First-principles data

1. BaPt2Sb2 (110) surface (C2/m), t_film = 9.5 Å: vdW-DF2 (remark: doubtful: it includes the strain energy of another functional's geometry) specific surface energy 0.35 J/m2
2. TaSn2SSe5 (P3m1), Pb_Sn (next to 6 Se), site fraction 1/8: rMS-RPBEl (remark: doubtful: it includes the strain energy of another functional's geometry) energy of substitution 1.21 eV
3. 1T-niobium disulfide: DFT (LDA) DOS near E_F (about ±0.4 eV) 0.533 states/eV per atom
4. YAu2GaAl (P4/nmm), V_Ga^0, 30-atom cell, chemical potentials of the pure elements: AM05 (remark: doubtful: it includes the strain energy of another functional's geometry) energy of formation 1.65 eV
5. Sr7H12Br2 (P-6), neutral H vacancy (14-fold site), 63-atom cell: HLE17 net spin magnetic moment per cell 1 μB, largest local spin magnetic moment μ_spin 0.045 μB
6. TiPdAu (100) surface (I4mm), t_film = 8.3 Å: DFT-r2SCAN specific surface energy 2.23 J/m2
7. Ta2W3Mo2 (R-3m), (0001) surface, 12.9 Å film: BLYP DOS near E_F (about ±0.2 eV) 0.859 states/eV per atom
8. AgMnSe2 (10-10) surface (P-3m1), t_film = 6.5 Å: DFT-PBEsol total magnetic moment per atom 1.00 μ_B/atom
9. LaPd2Sb2 (P4/nmm): MACE-MPA-0 (machine-learned potential) formation energy -0.90 eV/atom
10. InAl3P2As2 (Amm2), neutral As vacancy (next to 2 Al and 2 In), 32-atom cell: MVS net spin magnetic moment per cell 1 μB, largest local spin magnetic moment μ_spin 0.084 μB
11. Nb3Al2C (001) surface (P4132), t_film = 5.3 Å: MVS workfunction 3.83 eV
12. La2Ir (10-10) surface (P-3m1), t_film = 14.6 Å: DFT-HSE06 theoretical bandgap energy 0.00 eV
13. CsCdAs (P4/nmm), (100) surface, 13.8 Å film: DFT-r2SCAN theoretical bandgap energy 0.71 eV
14. In5GaN6 (Cm), V_N^0 (site 5 of 6), calculated in a cell of 36 atoms: DFT-r2SCAN average displacement of first-nearest-neighbor atoms away from the defect site -0.003 Å, largest displacement of a host atom 0.308 Å
15. Ti2MoCo (P4/mmm): EAM (force field) volume 15.6 Å³/atom
16. BaAu3Ge (P4/nmm): rVV10 DOS near E_F (about ±0.4 eV) 0.383 states/eV per atom
17. ZrTa2C (100) surface (Cmmm), t_film = 4.8 Å: DFT (LDA) theoretical bandgap energy 0.00 eV
18. Mg2CdZnO4 (Cm), V_O^0 (next to 2 Cd, 1 Mg and 1 Zn), calculated in a cell of 32 atoms: DFT-HSE06 theoretical widest band gap in the vicinity of the Fermi level 2.040 eV, theoretical HOMO-LUMO gap 2.040 eV
19. MgCoZn12 (C2/m): DFT-r2SCAN closest atom–atom distance 2.545 Å
20. NiBi2 (Pa-3): HISS theoretical bandgap energy 0.00 eV
21. HfTiZnGa (I-4m2): r²SCAN+SOC volume 16.6 Å³/atom
22. CrRh8 (I4/mmm): DFT-r2SCAN volume 13.5 Å³/atom
23. Hf2Ta3 (001) surface (C2/m), t_film = 11.6 Å: DFT-HSE06 theoretical bandgap energy 0.00 eV
24. Mg5STe4 (Imm2): DFT-PBEsol formation energy -0.92 eV/atom
25. Au8CuSn2 (C2/m): PET-OMat-S (machine-learned potential) formation energy -0.06 eV/atom
26. Ti2ZnAl3 (100) surface (Cmmm), t_film = 7.7 Å: DFT-HSE06 theoretical bandgap energy 0.00 eV
27. delafossite PdCoO2, Pt_Pd, 25% Pt doping: DFT-HSE06 DOS near E_F (about ±0.4 eV) 0.077 states/eV per atom
28. Zr4AuAg (P4/mmm): DFT-PBEsol formation energy -0.28 eV/atom
29. Ru2Ir3Zn (P4/mmm): DFT-r2SCAN DOS near E_F (about ±0.4 eV) 0.744 states/eV per atom
30. nickel tantalate (NiTa2O6) (P42/mnm), Bi_Ta, site fraction 1/8: DFT-PBEsol energy of substitution 7.37 eV
31. Y2IrIn (P4/mmm), V_In^0, 32-atom cell, chemical potentials of the pure elements: DFT-PBEsol energy of formation 1.56 eV
32. Ga3Bi (P4mm), Sb substituting for Bi, 1 in 8: DFT-PBEsol DOS near E_F (about ±0.4 eV) 0.449 states/eV per atom